With B3LYP-D4/C-PCM with no outer waters, we obtain for the solute HF in liquid H2O (singlet) a F–H distance for the bond involving the most positive hydrogen atom of 0.936 angstrom and a zero-point energy correction of 23.4 kJ/mol.